Computed values

Within ωB97X-D3(BJ), gaseous In(allyl) (name: (allyl)indium) (remark: a structure keeps a stray imaginary mode) is found to have a shortest In–C bond length (central atom to ligand) of 2.538 Å and a maximum centre-to-ligand In–C distance of 2.545 Å. gaseous InMe2(OtBu)⁻ (doublet, anion of: (tert-butoxo)dimethylindium) was studied in ωB97X-D3(BJ), where its shortest In–C bond length (central atom to ligand) equals 2.210 Å, its maximum centre-to-ligand In–C distance equals 2.228 Å, its In–O distance equals 2.110 Å, its θ_C-In-C equals 112 °, its θ_min(C–In–O) equals 100 ° and its largest angle subtended at In by C and O equals 108 °. gaseous In(allyl)Me (name: (allyl)(methyl)indium) was studied in ωB97X-D3(BJ), where its shortest In–C bond length (central atom to ligand) equals 2.185 Å, its maximum centre-to-ligand In–C distance equals 3.627 Å and its C-In-allyl angle equals 101 degrees. Within PBE0-D3(BJ), gaseous In(allyl)Me2 is found to have a smallest In-C interatomic distance, central atom to ligand of 2.158 Å, a r_max(In–C), central atom to ligand of 3.384 Å, an IAO net atomic charge on the central indium atom of 0.98 e and a Bader charge of the central In atom of 1.23 e. Within ωB97X-D3(BJ), gaseous In(C5Me5)Me (name: methyl(pentamethylcyclopentadienyl)indium) is found to have a shortest In–C bond length (central atom to ligand) of 2.228 Å, a maximum centre-to-ligand In–C distance of 2.662 Å and a C-In-C5Me5 angle of 110 degrees. Within ωB97X-D3(BJ), gaseous InMe(nPr) (name: methyl(propyl)indium) is found to have a shortest In–C bond length (central atom to ligand) of 2.185 Å, a maximum centre-to-ligand In–C distance of 2.197 Å and a θ_C-In-C of 117 °. Within PBE0-D3(BJ), gaseous [InMe3]2 is found to have a smallest In-C interatomic distance, central atom to ligand of 2.155 Å, a r_max(In–C), central atom to ligand of 2.705 Å, an IAO net atomic charge on the central indium atom of 0.95 e, a Bader charge of the central In atom of 1.25 e and a spacing between the two central atoms of 3.075 Å. gaseous In(MeCp)3 was studied in PBE0-D3(BJ), where its smallest In-C interatomic distance, central atom to ligand equals 2.228 Å, its r_max(In–C), central atom to ligand equals 3.361 Å, its IAO net atomic charge on the central indium atom equals 1.03 e and its Bader charge of the central In atom equals 1.30 e. Within ωB97X-D3(BJ), gaseous InCpMe2⁺ (doublet, cation of: (cyclopentadienyl)dimethylindium) is found to have a shortest In–C bond length (central atom to ligand) of 2.101 Å, a maximum centre-to-ligand In–C distance of 3.064 Å, a θ_C-In-C of 156 °, a smallest C–In–Cp(centroid) angle of 97 ° and a maximum C–In–Cp_cent angle of 107 °. Within ωB97X-D3(BJ), gaseous InMe2(dmp)⁻ (doublet, rearranged, anion of: (3-dimethylaminopropyl)dimethylindium (DADI)) (remark: the ion is at best metastable) is found to have a shortest In–C interatomic distance of 2.230 Å and an In–N distance of 4.812 Å.